First-principles data

- AlIn2GaN4 (Cm): r²SCAN harmonic mean of the directional hole effective masses 0.344 mₑ, highest zone-center phonon frequency of the computed cell 699.4 1/cm, ΔE_mix vs. Cm In3GaN4 and Cm Al3GaN4 40.43 meV atom⁻¹
- Pb2LaPO6 (Fm-3m): RPBE (remark: doubtful) harmonic mean of the directional hole effective masses 0.771 mₑ